a-SiO₂ (4.1 OH/nm²), reaction [C4H10O2Si]H* + RuO4 → [C4H10O2Si]ORuO2(OH)* at a full inhibitor layer of butyltrihydroxysilane (bound by Si(nBu)(OH)3 + H* → SiC4H11O2* + H2O; 2.8 per nm²), 1.45 nm² cell, gas at 10 Pa
functional: transition-state theory on rev-vdW-DF2//r2SCAN+rVV10
remark: not checked against measurements; one patch of a glass that a learned potential made; the slab has a lower form; with estimated vibrations
Arrhenius activation energy at 250 °C, relative to the adsorbed state: 0.98 eV
log10 of the forward rate constant from the adsorbed state (s⁻¹) at 250 °C: 2.8
log kb (base 10, backward reaction, s⁻¹) at 250 °C: 1.2
log₁₀ of the forward reaction rate per surface site (s⁻¹) at 250 °C, back reaction ignored: -6.3

amorphous Si₃N₄ with surface densities of 4.3 NH₂ and 4.3 NH per nm², reaction [C4H11O3Si]* + Ru(tmm)(CO)3 → [C4H11O3Si]Ru(tmm)(CO)2* + CO (Ru(tmm)(CO)3 = tricarbonyl(trimethylenemethane)ruthenium) at a full inhibitor layer of butyltrihydroxysilane (bound by Si(nBu)(OH)3 + NH2* → SiC4H11O3* + NH3; 3.4 per nm²), less one molecule per cell,, 1.16 nm² cell, gas at 10 Pa
functional: transition-state theory on optB88-vdW//r2SCAN+rVV10
remark: not checked against measurements; its edge-sharing tetrahedra may be unusually reactive; one patch of a glass that a learned potential made; the reference layer relaxed to a lower form; the slab has a lower form; with estimated vibrations
Arrhenius activation energy at 250 °C, relative to the adsorbed state: 1.78 eV
log10 of the forward rate constant from the adsorbed state (s⁻¹) at 250 °C: -3.7
log kb (base 10, backward reaction, s⁻¹) at 250 °C: 10.4
log10 of the reaction probability at 250 °C: -13.2

a-Al₂O₃ (7.2 OH/nm²), reaction [C2H3O2]* + Mo(MeCp)(CO)2(NO) → [C2H3O2]Mo(MeCp)(CO)(NO)* + CO (Mo(MeCp)(CO)2(NO) = dicarbonyl(methylcyclopentadienyl)(nitrosyl)molybdenum) at a full inhibitor layer of acetic acid (bound by AcOH + OH* → C2H3O2* + H2O; 5.4 per nm²), less one molecule per cell,, 1.11 nm² cell, gas at 10 Pa
functional: transition-state theory on r2SCAN+rVV10
remark: not checked against measurements; an unconfirmed saddle; one patch of a glass that a learned potential made; the reference layer relaxed to a lower form; the slab has a lower form; with estimated vibrations
Arrhenius activation energy at 250 °C, relative to the adsorbed state: 1.85 eV
log10 of the frequency factor for reaction of the adsorbed molecule in s⁻¹ at 250 °C: 12.9
log10 of the forward rate constant from the adsorbed state (s⁻¹) at 250 °C: -4.9
log kb (base 10, backward reaction, s⁻¹) at 250 °C: 6.9
log10 of the reaction probability at 250 °C: -15.3

clean (0001) facet of Ru, reaction Hf(MeCp)2Me(OMe) → C14H19HfO* + H* (by C-H scission; Hf(MeCp)2Me(OMe) = methoxo(methyl)bis(methylcyclopentadienyl)hafnium) at a full inhibitor layer of butanal (bound by butanal → C4H7O* + ½ H2; 3.8 per nm²), less one molecule per cell,, 1.57 nm² cell, gas at 10 Pa
functional: transition-state theory on r2SCAN+rVV10
remark: not checked against measurements; with estimated vibrations
Arrhenius activation energy at 250 °C, relative to the adsorbed state: 0.87 eV
log10 of the frequency factor for reaction of the adsorbed molecule in s⁻¹ at 250 °C: 10.5
log10 of the forward rate constant from the adsorbed state (s⁻¹) at 250 °C: 2.1
log kb (base 10, backward reaction, s⁻¹) at 250 °C: 7.7
log10 of the reaction probability at 250 °C: -6.3